Computed values

Q: What does PET-MAD-S 1.6 (machine-learned potential) give for the Rh1 Si1 (010) surface (space group P21/c, #14) (9.2 Å thick film)?
A: The surface energy per unit area is 1.9 J/m^2.

Task: estimate the vdW-DF-cx result for the Mg3 P2 (11-20) surface (space group P-3m1, #164) (10.3 Å thick film) (remark: doubtful: it includes the strain energy of another functional's geometry).
Answer: surface energy per unit area 1.1 J/m^2

Q: What does PBE give for the Mo1 Ta1 W1 (100) surface (space group Fmm2, #42) (6.3 Å thick film)?
A: The surface energy per unit area is 3.7 J/m^2.

Q: What does PBEsol give for the Co2 Cu1 (11-20) surface (space group P-3m1, #164) (6.2 Å thick film)?
A: The surface energy per unit area is 2.5 J/m^2.

Q: What does PET-MAD-S 1.6 (machine-learned potential) give for the (001) facet of clausthalite (PbSe) (12.4 Å thick film)?
A: The surface energy per unit area is 0.2 J/m^2.

Q: What does PET-OMat-S (machine-learned potential) give for the C2 Si1 V1 (11-20) surface (space group P3m1, #156) (4.7 Å thick film)?
A: The surface energy per unit area is 2.2 J/m^2.

Task: estimate the PBEsol result for the bcc In (111) surface (8.8 Å thick film) (remark: doubtful: it includes the strain energy of another functional's geometry).
Answer: surface energy per unit area 0.5 J/m^2
When In (I4/mmm) is measured, the mean surface energy is 0.63 J/m² (generally measured just below melting point).

Task: estimate the r2SCAN result for the ordered Sb2Se1.5Te1.5 (010) surface (space group C2/m, #12) (6.2 Å thick film) (remark: doubtful: it includes the strain energy of another functional's geometry).
Answer: surface energy per unit area 0.4 J/m^2

Task: estimate the PBE result for the O2 Ti1 (001) surface (space group Pnma, #62) (18.0 Å thick film) (remark: doubtful: it includes the strain energy of another functional's geometry).
Answer: surface energy per unit area 0.6 J/m^2
In experiments on O2 Ti1 (rutile, P42/mnm), the mean surface energy is 2.2 J/m² (calorimetry).

Q: What does PET-OMat-S (machine-learned potential) give for the (100) surface of FeCo2Ni3 (space group C2/m) (4.0 Å film)?
A: The surface energy per unit area is 2.0 J/m^2.

Q: What does PET-OMAD-S (machine-learned potential) give for the (100) surface of HfNi2Si2 (space group I4/mmm) (7.4 Å film)?
A: The surface energy per unit area is 2.3 J/m^2.

Task: estimate the r²SCAN+D3(BJ) result for the Ga1 In2 P3 (100) surface (space group I-4m2, #119) (8.1 Å thick film) (remark: doubtful: it includes the strain energy of another functional's geometry).
Answer: surface energy per unit area 0.9 J/m^2